Calculated properties

Compound	System	Functional	Remark	Quadrupole coupling C_Q of ¹⁷O [MHz]
low-density non-crystalline InGaZnO4 (mass density 4.75 g/cm³)	O atom (bonded to 2 In and 1 Zn; 3.67 Å from the defect) at an O vacancy holding one H (charge -1; as H on metal; the missing O was bonded to 1 In, 1 Ga and 2 Zn; nearest metals Zn at 1.7 Å, Ga at 2.0 Å, Zn at 2.3 Å, In at 2.5 Å and Zn at 3.2 Å)	HSE06 on r²SCAN geometries	such values missed their lab check; a learned potential made the glass; it may ionize in a larger cell; metals trap two of the electrons, and in HSE06 such forms are almost never as stable as charge +1	-5.75